DFT results

compound; case; theory; remark; energy relative to the polar Pca21 phase [meV per formula unit]
tetragonal (P42/nmc) Hf0.5Zr0.5O2 with Ga on 3.12% of the cation sites, Sc on 3.12% of the cation sites and compensating vacancies on 1.56% of the O sites; stress-free, one quasi-random Hf15Zr15GaScO63 cell; r2SCAN+rVV10; this method missed its lab check; 22.2
In-doped tetragonal (P42/nmc) HfO2 with In on 18.8% of cation sites and compensating vacancies on 4.69% of O sites; relaxed lattice parameters and positions (zero stress), one Hf26In6O61 SQS, no configurational averaging; r2SCAN+rVV10; "this method missed its lab check; the tetragonal cell is distorted, and is tetragonal only on average"; -24.2
Ce-doped m-HfO2 (P21/c), 3.12 cat% Ce; relaxed lattice parameters and positions (zero stress), one Hf31CeO64 SQS, no configurational averaging; HSE06 on r2SCAN+rVV10 geometries; not checked against measurements; -62.7
dual cation-doped m-Hf0.5Zr0.5O2 (P21/c) with Al on 6.25% and Ga on 6.25% of cation sites and charge-compensating vacancies on 3.12% of O sites; relaxed lattice parameters and positions (zero stress), one Hf14Zr14Al2Ga2O62 SQS, no configurational averaging; LDA; "not checked against measurements; the polar phase is strongly distorted"; -43.8
tetragonal (P42/nmc) ZrO2 with Zn on 3.12% of the cation sites and compensating vacancies on 1.56% of the O sites; stress-free, one quasi-random Zr31ZnO63 cell; HSE06 on r2SCAN+rVV10 geometries; the same calculation in r2SCAN+rVV10 missed its lab check; 17.8
Mn:Hf0.5Zr0.5O2 in the antipolar Pbca phase, 9.38 cation% Mn, with compensating V_O on 4.69% of O sites; relaxed lattice parameters and positions (zero stress), one Zr15Hf14Mn3O61 SQS, no configurational averaging; LDA; not checked against measurements; -16.5
non-polar orthorhombic (Pbcn) HfO2 with La on 3.12% of the cation sites and Ta on 3.12% of the cation sites; stress-free, one quasi-random Hf30LaTaO64 cell; LDA; not checked against measurements; 108.6
monoclinic (P21/c) HfO2 with Cd on 9.38% of the cation sites and compensating vacancies on 4.69% of the O sites; stress-free, one quasi-random Hf29Cd3O61 cell; HSE06 on r2SCAN+rVV10 geometries; not checked against measurements; -43.6
(Gd, Ta) co-doped monoclinic ZrO2 (P21/c) with 3.12% Gd and 3.12% Ta on the cation sites; relaxed lattice parameters and positions (zero stress), one Zr30GdTaO64 SQS, no configurational averaging; LDA; not checked against measurements; -35.9
antipolar orthorhombic (Pbca) HfO2 with Sc on 6.25% of the cation sites, compensating vacancies on 1.56% of the O sites and uncompensated vacancies on 1.56% of the O sites; stress-free, one quasi-random Hf30Sc2O62 cell; r2SCAN+rVV10; not checked against measurements; -14.0
tetragonal (P42/nmc) ZrO2 with Gd on 18.8% of the cation sites and compensating vacancies on 4.69% of the O sites; stress-free, one quasi-random Zr26Gd6O61 cell; r2SCAN+rVV10; "this method missed its lab check; the polar phase is strongly distorted; a more distorted form of the stress-free polar phase is lower; nearer to cubic than to tetragonal"; -73.4
ZrO2 in the antipolar Pbca structure, dual-substituted on the cation sublattice with 12.5% Al and 12.5% Ta; relaxed lattice parameters and positions (zero stress), one Zr24Al4Ta4O64 SQS, no configurational averaging; LDA; not checked against measurements; 13.7
In:HfO2 in the antipolar Pbca phase, 12.5 cation% In, with compensating V_O on 3.12% of O sites; relaxed lattice parameters and positions (zero stress), one Hf28In4O62 SQS, no configurational averaging; PBEsol; not checked against measurements; -9.6
tetragonal HfO2 (P42/nmc) with cation sites 3.12% occupied by Si and O sites 1.56% vacant, uncompensated; relaxed lattice parameters and positions (zero stress), one Hf31SiO63 SQS, no configurational averaging; LDA; the same calculation in r2SCAN+rVV10 missed its lab check; 33.2
antipolar Pbca ZrO2 co-doped with 6.25% Y and 3.12% Ge on the cation sublattice and charge-compensated by 1.56% vacancies on the O sublattice; relaxed lattice parameters and positions (zero stress), one Zr29Y2GeO63 SQS, no configurational averaging; r2SCAN+rVV10; not checked against measurements; -8.0
Mg-doped tetragonal (P42/nmc) HfO2 with Mg on 6.25% of cation sites and compensating vacancies on 3.12% of O sites; relaxed lattice parameters and positions (zero stress), one Hf30Mg2O62 SQS, no configurational averaging; r2SCAN; "the same calculation in r2SCAN+rVV10 missed its lab check; the tetragonal cell is distorted, and is tetragonal only on average"; 17.1
tetragonal (P42/nmc) HfO2 with Gd on 6.25% of the cation sites and Ta on 6.25% of the cation sites; stress-free, one quasi-random Hf28Gd2Ta2O64 cell; r2SCAN; "the same calculation in r2SCAN+rVV10 missed its lab check; the tetragonal cell is distorted, and is tetragonal only on average"; 51.6
monoclinic (P21/c) HfO2 with Nb on 3.12% of the cation sites and N on 1.56% of the anion sites; stress-free, one quasi-random Hf31NbO63N cell; r2SCAN+rVV10; not checked against measurements; -48.1
Gd-doped tetragonal (P42/nmc) Hf0.5Zr0.5O2 with Gd on 12.5% of cation sites and compensating vacancies on 3.12% of O sites; relaxed lattice parameters and positions (zero stress), one Hf14Zr14Gd4O62 SQS, no configurational averaging; HSE06 on r2SCAN+rVV10 geometries; "the same calculation in r2SCAN+rVV10 missed its lab check; the tetragonal cell is distorted, and is tetragonal only on average; nearer to cubic than to tetragonal"; -19.2
monoclinic P21/c polymorph of HfO2 doped with aluminum (12.5% of metal sites, each cation plane normal to the polar phase's b axis filled before the adjacent one is started) and compensated by oxygen vacancies (3.12% of oxygen sites); Hf28Al4O62 supercell, cell shape and volume relaxed to zero stress; HSE06 on r2SCAN+rVV10 geometries; not checked against measurements; -71.8
P21/c Hf0.5Zr0.5O2 with 12.5% of the cations replaced by Lu, charge-balanced by O vacancies at 3.12% site concentration; relaxed lattice parameters and positions (zero stress), one Hf14Zr14Lu4O62 SQS, no configurational averaging; HSE06 on r2SCAN+rVV10 geometries; not checked against measurements; -48.5
HfO2 in the antipolar Pbca structure, dual-substituted on the cation sublattice with 3.12% Gd and 3.12% Ta; relaxed lattice parameters and positions (zero stress), one Hf30GdTaO64 SQS, no configurational averaging; r2SCAN+rVV10; not checked against measurements; -20.1
tetragonal HfO2 (P42/nmc) with cation sites 12.5% occupied by Ta and 3.12% vacant as charge compensation; relaxed lattice parameters and positions (zero stress), one Hf27Ta4O64 SQS, no configurational averaging; PBEsol; "the same calculation in r2SCAN+rVV10 missed its lab check; the tetragonal cell is distorted, and is tetragonal only on average"; 43.4
(Gd, Nb) co-doped monoclinic HfO2 (P21/c) with 12.5% Gd and 12.5% Nb on the cation sites; relaxed lattice parameters and positions (zero stress), one Hf24Gd4Nb4O64 SQS, no configurational averaging; PBEsol; not checked against measurements; -35.3
(In, Ta) co-doped monoclinic ZrO2 (P21/c) with 3.12% In and 3.12% Ta on the cation sites; relaxed lattice parameters and positions (zero stress), one Zr30InTaO64 SQS, no configurational averaging; r2SCAN; not checked against measurements; -47.8
tetragonal (P42/nmc) ZrO2 with Sc on 18.8% of the cation sites and compensating vacancies on 4.69% of the O sites; stress-free, one quasi-random Zr26Sc6O61 cell; r2SCAN; "the same calculation in r2SCAN+rVV10 missed its lab check; a more distorted form of the stress-free polar phase is lower"; -49.4
monoclinic (P21/c) Hf0.5Zr0.5O2 with In on 12.5% of the cation sites and Nb on 12.5% of the cation sites; stress-free, one quasi-random Hf12Zr12In4Nb4O64 cell; PBEsol; not checked against measurements; -43.2
baddeleyite-type (P21/c) Hf0.5Zr0.5O2 with 12.5% Mo substitution and 6.25% charge-compensating vacancies, both as a share of cation sites; relaxed lattice parameters and positions (zero stress), one Zr14Hf12Mo4O64 SQS, no configurational averaging; r2SCAN; not checked against measurements; -74.0
Al:HfO2 in the antipolar Pbca phase, 6.25 cation% Al, with compensating V_O on 1.56% of O sites; relaxed lattice parameters and positions (zero stress), one Hf30Al2O63 SQS, no configurational averaging; PBEsol; not checked against measurements; -0.9
tetragonal P42/nmc phase of HfO2 with Gd (6.25% of cation sites) and Ti (3.12% of cation sites), charge-balanced by vacancies on 1.56% of the O sublattice; relaxed lattice parameters and positions (zero stress), one Hf29Gd2TiO63 SQS, no configurational averaging; r2SCAN+rVV10; this method missed its lab check; 21.8
antipolar orthorhombic (Pbca) Hf0.5Zr0.5O2 with Ca on 6.25% of the cation sites and compensating vacancies on 3.12% of the O sites; stress-free, one quasi-random Hf15Zr15Ca2O62 cell; PBEsol; not checked against measurements; -14.8
monoclinic (P21/c) ZrO2 with Gd on 6.25% of the cation sites and compensating vacancies on 1.56% of the O sites; stress-free, one quasi-random Zr30Gd2O63 cell; r2SCAN; not checked against measurements; -38.8